Computed values

When the fifth intermediate in the aqueous cleavage of the Si-N bond of Si(NHSiH3)F2-NHSiH3 (a cluster model of silicon nitride) by two HF (3 further explicit waters, etchant at 1 mol/L, its parts already together, associative path; at this point: adduct) is calculated with ωB97M-V/SMD//B3LYP-D4, the bond order (Wiberg) of the Si–N linkage to the departing fragment is 0.47, the IAO-derived charge of the silicon center is 1.91 e, the net atomic charge of the leaving N from IAO population analysis is -0.93 e and the Wiberg bond order of the new Si–O bond is 0.54.
We ran ωB97M-V/SMD//B3LYP-D4 on transition state 2 of the aqueous H₃O⁺ acid hydrolysis cleaving Si-N in SiF₃-N(CH₃)SiH₃, a cluster representing SiCN (3 further explicit waters, etchant at 1 mol/L, associative path; at this point: H transfer) and found that its bond order (Wiberg) of the Si–N linkage to the departing fragment is 0.64, its IAO-derived charge of the silicon center is 2.01 e and its net atomic charge of the leaving N from IAO population analysis is -0.94 e.
We ran ωB97M-V/SMD//B3LYP-D4 on the third transition state in the aqueous cleavage of the Si-N bond of Si(NH2)2(OH)-NHSiH3 (a cluster model of silicon nitride) by water (6 further explicit waters, in pure water, associative path; at this point: 2 H transfers) and found that its bond order (Wiberg) of the Si–N linkage to the departing fragment is 0.76, its IAO-derived charge of the silicon center is 1.76 e and its net atomic charge of the leaving N from IAO population analysis is -1.18 e.
When the fourth transition state in the aqueous cleavage of the Si-N bond of SiF3-NHSi(NH2)3 (a cluster model of silicon nitride) by acid hydrolysis with H3O⁺ (3 further explicit waters, etchant at 1 mol/L, associative path; at this point: Si-N breaks) is calculated with ωB97M-V/SMD//B3LYP-D4, the bond order (Wiberg) of the Si–N linkage to the departing fragment is 0.26, the IAO-derived charge of the silicon center is 2.04 e and the net atomic charge of the leaving N from IAO population analysis is -0.98 e.
When the third intermediate in the aqueous cleavage of the Si-N bond of SiF3-N(SiH3)2 (a cluster model of silicon nitride) by HF2⁻ (6 further explicit waters, etchant at 1 mol/L, associative path; at this point: adduct) is calculated with ωB97M-V/SMD//B3LYP-D4, the bond order (Wiberg) of the Si–N linkage to the departing fragment is 0.42, the IAO-derived charge of the silicon center is 1.97 e and the net atomic charge of the leaving N from IAO population analysis is -1.10 e.
When the intermediate along the aqueous pathway breaking the Si–N bond of the Si3N4 model cluster Si(OH)₃-NH₂ with anionic HF₂⁻ (2 further explicit waters, etchant at 1 mol/L, associative path; at this point: adduct) is calculated with ωB97M-V/SMD//B3LYP-D4, the bond order (Wiberg) of the Si–N linkage to the departing fragment is 0.45, the IAO-derived charge of the silicon center is 1.91 e, the net atomic charge of the leaving N from IAO population analysis is -0.79 e and the Wiberg bond order of the new Si–F bond is 0.51.
When the fourth transition state in the aqueous cleavage of the Si-N bond of Si(NH2)2(OH)-NHSiH3 (a cluster model of silicon nitride) by acid hydrolysis with H3O⁺ (4 further explicit waters, etchant at 1 mol/L, associative path; at this point: Si-O forms) is calculated with ωB97M-V/SMD//B3LYP-D4, the bond order (Wiberg) of the Si–N linkage to the departing fragment is 0.69, the IAO-derived charge of the silicon center is 1.79 e, the net atomic charge of the leaving N from IAO population analysis is -1.17 e and the Wiberg index for the partially formed Si-O bond is 0.11.
When the second intermediate in the aqueous cleavage of the Si-N bond of Si(OSiH3)3-NHSiH3 (a cluster model of silicon oxynitride) by H2F3⁻ (3 further explicit waters, etchant at 1 mol/L, associative path; at this point: adduct) is calculated with ωB97M-V/SMD//B3LYP-D4, the bond order (Wiberg) of the Si–N linkage to the departing fragment is 0.46, the IAO-derived charge of the silicon center is 1.87 e, the net atomic charge of the leaving N from IAO population analysis is -0.95 e and the Wiberg bond order of the new Si–F bond is 0.48.
We ran ωB97M-V/SMD//B3LYP-D4 on the second intermediate in the aqueous cleavage of the Si-N bond of Si(OH)2F-NHSiH3 (a cluster model of silicon nitride) by F⁻ with NH4⁺ (3 further explicit waters, etchant at 1 mol/L, its parts already together, associative path; at this point: adduct) and found that its bond order (Wiberg) of the Si–N linkage to the departing fragment is 0.39, its IAO-derived charge of the silicon center is 1.94 e and its net atomic charge of the leaving N from IAO population analysis is -0.94 e.
When IM2 in H2O-driven scission of the Si–N bond of the silicon nitride model cluster SiF₃–NHSiF₃ in water (3 further explicit waters, in pure water, associative path; at this point: adduct) is calculated with ωB97M-V/SMD//B3LYP-D4, the bond order (Wiberg) of the Si–N linkage to the departing fragment is 0.70, the IAO-derived charge of the silicon center is 1.99 e, the net atomic charge of the leaving N from IAO population analysis is -1.22 e and the Wiberg bond order of the new Si–O bond is 0.67.
When the third transition state in the aqueous cleavage of the Si-N bond of Si(NH2)2(OH)-N(SiH3)2 (a cluster model of silicon nitride) by F⁻ with NH4⁺ (3 further explicit waters, etchant at 1 mol/L, its parts already together, associative path; at this point: Si-O forms and H transfer) is calculated with ωB97M-V/SMD//B3LYP-D4, the bond order (Wiberg) of the Si–N linkage to the departing fragment is 0.68, the IAO-derived charge of the silicon center is 1.81 e, the net atomic charge of the leaving N from IAO population analysis is -1.34 e and the Wiberg index for the partially formed Si-O bond is 0.12.
We ran ωB97M-V/SMD//B3LYP-D4 on the third transition state in the aqueous cleavage of the Si-N bond of Si(NH2)(OH)2-NH2 (a cluster model of silicon nitride) by HF with HCl (3 further explicit waters, etchant at 1 mol/L, its parts already together, associative path; at this point: 3 H transfers) and found that its bond order (Wiberg) of the Si–N linkage to the departing fragment is 0.44, its IAO-derived charge of the silicon center is 1.87 e and its net atomic charge of the leaving N from IAO population analysis is -0.78 e.
We ran ωB97M-V/SMD//B3LYP-D4 on the second intermediate formed when HF with H₃O⁺ cleaves the Si–N bond of the silicon nitride cluster model Si(OH)₃–NHSi(NH₂)₃ in water (3 further explicit waters, etchant at 1 mol/L, its parts already together, associative path; at this point: adduct) and found that its bond order (Wiberg) of the Si–N linkage to the departing fragment is 0.39, its IAO-derived charge of the silicon center is 1.90 e, its net atomic charge of the leaving N from IAO population analysis is -0.96 e and its Wiberg bond order of the new Si–F bond is 0.51.
When the intermediate along the aqueous pathway breaking the Si–N bond of the Si3N4 model cluster SiH(OH)₂-NHSiH₃ with anionic H₂PO₄⁻ (3 further explicit waters, etchant at 1 mol/L, associative path; at this point: adduct) is calculated with ωB97M-V/SMD//B3LYP-D4, the bond order (Wiberg) of the Si–N linkage to the departing fragment is 0.35, the IAO-derived charge of the silicon center is 1.60 e and the net atomic charge of the leaving N from IAO population analysis is -0.94 e.
We ran ωB97M-V/SMD//B3LYP-D4 on the fourth transition state in the aqueous cleavage of the Si-N bond of SiF3-NHSi(CH3)3 (a cluster model of SiCN) by F⁻ (3 further explicit waters, etchant at 1 mol/L, associative path; at this point: Si-N breaks) and found that its bond order (Wiberg) of the Si–N linkage to the departing fragment is 0.05, its IAO-derived charge of the silicon center is 2.03 e and its net atomic charge of the leaving N from IAO population analysis is -1.01 e.
When the first intermediate in Si–N bond rupture by aqueous OH⁻ attack on a SiF₃–NHCH₃ cluster representing SiCN (3 further explicit waters, etchant at 1 mol/L, associative path; at this point: adduct) is calculated with ωB97M-V/SMD//B3LYP-D4, the bond order (Wiberg) of the Si–N linkage to the departing fragment is 0.83, the IAO-derived charge of the silicon center is 1.96 e, the net atomic charge of the leaving N from IAO population analysis is -0.88 e and the Wiberg bond order of the new Si–O bond is 0.43.
We ran ωB97M-V/SMD//B3LYP-D4 on the first intermediate in the aqueous cleavage of the Si-N bond of Si(OH)2F-NHSiH3 (a cluster model of silicon nitride) by HF2⁻ with NH4⁺ (3 further explicit waters, etchant at 1 mol/L, its parts already together, associative path; at this point: adduct) and found that its bond order (Wiberg) of the Si–N linkage to the departing fragment is 0.69, its IAO-derived charge of the silicon center is 1.90 e and its net atomic charge of the leaving N from IAO population analysis is -1.18 e.
We ran ωB97M-V/SMD//B3LYP-D4 on the second transition state in the aqueous cleavage of the Si-N bond of Si(NH2)(OH)2-NH2 (a cluster model of silicon nitride) by HF2⁻ with NH4⁺ (3 further explicit waters, etchant at 1 mol/L, its parts already together, associative path; at this point: Si-N breaks) and found that its bond order (Wiberg) of the Si–N linkage to the departing fragment is 0.08, its IAO-derived charge of the silicon center is 1.94 e and its net atomic charge of the leaving N from IAO population analysis is -0.86 e.
When IM2 in H2O-driven scission of the Si–N bond of the silicon nitride model cluster Si(NH₂)₂(OH)–NHSiH₃ in water (4 further explicit waters, in pure water, associative path; at this point: adduct) is calculated with ωB97M-V/SMD//B3LYP-D4, the bond order (Wiberg) of the Si–N linkage to the departing fragment is 0.74, the IAO-derived charge of the silicon center is 1.77 e and the net atomic charge of the leaving N from IAO population analysis is -1.19 e.
We ran ωB97M-V/SMD//B3LYP-D4 on the first transition state along the H₃PO₄-mediated Si–N hydrolysis pathway of an aqueous Si(OH)₃-N(CH₃)SiH₃ cluster representing SiCN (3 further explicit waters, etchant at 1 mol/L, associative path; at this point: Si-O forms) and found that its bond order (Wiberg) of the Si–N linkage to the departing fragment is 0.51, its IAO-derived charge of the silicon center is 1.85 e, its net atomic charge of the leaving N from IAO population analysis is -0.80 e and its Wiberg index for the partially formed Si-O bond is 0.21.
When the fourth intermediate in the aqueous cleavage of the Si-N bond of Si(NH2)2(OH)-NH2 (a cluster model of silicon nitride) by HF with HCl (3 further explicit waters, etchant at 1 mol/L, its parts already together, associative path; at this point: adduct) is calculated with ωB97M-V/SMD//B3LYP-D4, the bond order (Wiberg) of the Si–N linkage to the departing fragment is 0.47, the IAO-derived charge of the silicon center is 1.82 e, the net atomic charge of the leaving N from IAO population analysis is -0.76 e and the Wiberg bond order of the new Si–F bond is 0.48.
When the second transition state in the aqueous cleavage of the Si-N bond of SiF3-NHSi(NH2)3 (a cluster model of silicon nitride) by HF (3 further explicit waters, etchant at 1 mol/L, associative path; at this point: Si-O forms) is calculated with ωB97M-V/SMD//B3LYP-D4, the bond order (Wiberg) of the Si–N linkage to the departing fragment is 0.70, the IAO-derived charge of the silicon center is 1.98 e, the net atomic charge of the leaving N from IAO population analysis is -1.19 e and the Wiberg index for the partially formed Si-O bond is 0.10.
We ran ωB97M-V/SMD//B3LYP-D4 on silicon nitride cluster Si(NH₂)₃-NH₂, first transition state of aqueous Si-N bond cleavage by acid hydrolysis with H₃O⁺ (2 further explicit waters, etchant at 1 mol/L, associative path; at this point: Si-O forms) and found that its bond order (Wiberg) of the Si–N linkage to the departing fragment is 0.87, its IAO-derived charge of the silicon center is 1.75 e, its net atomic charge of the leaving N from IAO population analysis is -1.04 e and its Wiberg index for the partially formed Si-O bond is 0.18.
We ran ωB97M-V/SMD//B3LYP-D4 on the third transition state in the aqueous cleavage of the Si-N bond of SiF3-N(CH3)SiH3 (a cluster model of SiCN) by H3PO4 (3 further explicit waters, etchant at 1 mol/L, associative path; at this point: Si-O forms) and found that its bond order (Wiberg) of the Si–N linkage to the departing fragment is 0.48, its IAO-derived charge of the silicon center is 1.99 e, its net atomic charge of the leaving N from IAO population analysis is -0.80 e and its Wiberg index for the partially formed Si-O bond is 0.06.
When the third intermediate in the aqueous cleavage of the Si-N bond of Si(NH2)3-NH2 (a cluster model of silicon nitride) by F⁻ (4 further explicit waters, etchant at 1 mol/L, associative path; at this point: adduct) is calculated with ωB97M-V/SMD//B3LYP-D4, the bond order (Wiberg) of the Si–N linkage to the departing fragment is 0.42, the IAO-derived charge of the silicon center is 1.76 e, the net atomic charge of the leaving N from IAO population analysis is -0.79 e and the Wiberg bond order of the new Si–F bond is 0.47.
We ran ωB97M-V/SMD//B3LYP-D4 on the transition state of the second step of aqueous silicon–nitrogen bond cleavage by H₃PO₄ in the silicon nitride model compound SiF₃–N(SiH₃)₂ (no further explicit waters, etchant at 1 mol/L, associative path; at this point: H transfer) and found that its bond order (Wiberg) of the Si–N linkage to the departing fragment is 0.63, its IAO-derived charge of the silicon center is 1.99 e and its net atomic charge of the leaving N from IAO population analysis is -1.25 e.
When the second intermediate in the aqueous cleavage of the Si-N bond of Si(SiH3)2(NH2)-NHSiH3 (a cluster model of silicon-rich nitride) by OH⁻ (3 further explicit waters, etchant at 1 mol/L, associative path; at this point: adduct) is calculated with ωB97M-V/SMD//B3LYP-D4, the bond order (Wiberg) of the Si–N linkage to the departing fragment is 0.76, the IAO-derived charge of the silicon center is 1.11 e, the net atomic charge of the leaving N from IAO population analysis is -1.17 e and the Wiberg bond order of the new Si–O bond is 0.75.
When Si(NHSiH₃)₃-NH₂ (silicon nitride cluster model) + NH₂O⁻ in water at the first intermediate of Si-N cleavage (3 further explicit waters, etchant at 1 mol/L, associative path; at this point: adduct) is calculated with ωB97M-V/SMD//B3LYP-D4, the bond order (Wiberg) of the Si–N linkage to the departing fragment is 0.68.
When the intermediate along the aqueous pathway breaking the Si–N bond of the Si3N4 model cluster Si(NH₂)₃-NH₂ with anionic HF₂⁻ (1 further explicit water, etchant at 1 mol/L, associative path; at this point: adduct) is calculated with ωB97M-V/SMD//B3LYP-D4, the bond order (Wiberg) of the Si–N linkage to the departing fragment is 0.41, the IAO-derived charge of the silicon center is 1.76 e, the net atomic charge of the leaving N from IAO population analysis is -0.79 e and the Wiberg bond order of the new Si–F bond is 0.47.
We ran ωB97M-V/SMD//B3LYP-D4 on the first intermediate formed when water, aided by NH₃, cleaves the Si-N bond of the silicon nitride model cluster Si(NHSiH₃)₂(NH₂)-NHSiH₃ in aqueous solution (3 further explicit waters, etchant at 1 mol/L, associative path; at this point: adduct) and found that its bond order (Wiberg) of the Si–N linkage to the departing fragment is 0.72, its IAO-derived charge of the silicon center is 1.68 e, its net atomic charge of the leaving N from IAO population analysis is -1.17 e and its Wiberg bond order of the new Si–O bond is 0.45.
When the sixth transition state in the aqueous cleavage of the Si-N bond of Si(NH2)2(OH)-NHSiH3 (a cluster model of silicon nitride) by acid hydrolysis with H3O⁺ (6 further explicit waters, etchant at 1 mol/L, associative path; at this point: Si-N breaks) is calculated with ωB97M-V/SMD//B3LYP-D4, the bond order (Wiberg) of the Si–N linkage to the departing fragment is 0.22, the IAO-derived charge of the silicon center is 1.80 e and the net atomic charge of the leaving N from IAO population analysis is -0.97 e.